DFT results

a free-standing (001) film of 6 cation layers cut from polar orthorhombic (Pca21) Hf0.5Zr0.5O2, polar axis c, Hf and Zr in alternate planes, 1×2 cell, with 2 × (OH⁻ added on the positive face and H⁺ added on the negative face), doped with 1 Mg for Hf and 1 O vacancy per 53 Å² cell, dopants in the middle layers
functional: LDA on r2SCAN+rVV10 geometries
remark: not checked against measurements; the doped film is only metastable; includes a rearrangement of a face
solution energy of Mg taking up rock-salt MgO and giving off monoclinic HfO2: 1.075 eV per Mg

(10-10)-cut slab of B4 (wurtzite, P63mc) ZnO with 6 cationic layers and vacuum on both sides, 1 Mg (on Zn) per 34 Å² 2×1 cell, clean faces, dopants in the first cation layer
functional: r2SCAN+rVV10
remark: not checked against measurements
solution energy (taking up rock-salt MgO and giving off wurtzite ZnO): 0.233 eV per Mg
change in the vacuum level difference across the slab relative to the undoped slab (surface closer to the dopants minus surface farther away): 0.00 eV

isolated slab with 6 metal-atom layers built from bulk P42/nmc ZrO2 in the (101) orientation, indices based on a 3.6 × 3.6 × 5.2 Å unit cell, no adsorbates, 1 Mg_Zr + 1 V_O per 45 Å² cell, dopants at the slab center
functional: r2SCAN+rVV10
remark: not checked against measurements; the doped film is only metastable; includes a rearrangement of a face
solution energy of Mg taking up rock-salt MgO and giving off monoclinic ZrO2: 1.399 eV per Mg
absolute value of the change in the vacuum potential jump on dopant incorporation: 0.35 eV

a free-standing (01-12) film of 8 cation layers cut from α (corundum, R-3c) Al2O3, indexed on a 4.8 × 4.8 × 13.0 Å cell, 2×2 cell, bare, doped with 2 Mg for Al and 1 O vacancy per 97 Å² cell, dopants in the middle layers
functional: r2SCAN+rVV10
remark: not checked against measurements
solution energy (taking up rock-salt MgO and giving off corundum): 1.666 eV per Mg
absolute value of the change in the vacuum potential jump on dopant incorporation: 0.28 eV